Computed values

crystal, space group, case, theory, mean isomer shift against a source in SmPd3 [mm/s]
GdZnGe, "P6_3/mmc, #194", gadolinium-155 Mössbauer spectra, r2SCAN, 0.57
Gd3BiO4I4, "Amm2, #38", gadolinium-155 Mössbauer spectra, r²SCAN+rVV10, 0.53
Gd7LuO12, "I2_12_12_1, #24", gadolinium-155 Mössbauer spectra, r2SCAN, 0.49
Gd5Fe2B6, "R-3m, #166", gadolinium-155 Mössbauer spectra, r2SCAN, 0.25
CaGd4O7, "P-1, #2", gadolinium-155 Mössbauer spectra, r2SCAN, 0.49
Gd4Hf3O12, P-1, 155Gd Mössbauer spectrum, r2SCAN, 0.51
Gd7Ti8O26, "P1, #1", gadolinium-155 Mössbauer spectra, r2SCAN, 0.58
Gd3YO6, "Cmc2_1, #36", gadolinium-155 Mössbauer spectra, r2SCAN, 0.52
Gd3ONS2, "C2/m, #12", gadolinium-155 Mössbauer spectra, r2SCAN, 0.49
Gd4Si3S12, P21/c, 155Gd Mössbauer spectrum, r2SCAN, 0.60
Gd2FeSbO7, "Imma, #74", gadolinium-155 Mössbauer spectra, r2SCAN, 0.57
Gd3SbO7, "Cmcm, #63", gadolinium-155 Mössbauer spectra, r2SCAN, 0.54
RbGd3F10, "P6_3mc, #186", gadolinium-155 Mössbauer spectra, r2SCAN, 0.60
Gd6RuSi2S14, "P3, #143", gadolinium-155 Mössbauer spectra, r2SCAN, 0.61
Li4Gd3Pb4, "Immm, #71", gadolinium-155 Mössbauer spectra, r2SCAN, 0.54
Gd2AgSi3, Imm2, 155Gd Mössbauer spectrum, r2SCAN, 0.60
Gd4TiO4Se4, "C2/m, #12", gadolinium-155 Mössbauer spectra, r2SCAN, 0.54
Gd4NCl5, "C2/m, #12", gadolinium-155 Mössbauer spectra, r2SCAN, 0.68
Gd3NbO4S3, Pna21, 155Gd Mössbauer spectrum, r2SCAN, 0.57